OH-terminated α-cristobalite SiO₂(101) bearing 4.9 single Si–OH groups per square nanometer, C atom (in C5H5Ru; bonded to H, 2 C and Ru; one of 5 alike) of the adsorbed product of the step O-H* + RuCp2 → O-Ru(C5H5)* + CpH, coverage = 0.61/nm2 by r2SCAN ΔSCF on r2SCAN+rVV10 geometries (remark: not checked against measurements; the product may have lower forms) => core-level C 1s binding-energy shift (relative to C bonded to H, 2 C and Ru in gaseous RuCp2) 0.54 eV, initial-state part of the C 1s shift (relative to C bonded to H, 2 C and Ru in gaseous RuCp2) 0.93 eV, final-state (screening) part of the C 1s shift (relative to C bonded to H, 2 C and Ru in gaseous RuCp2) -0.39 eV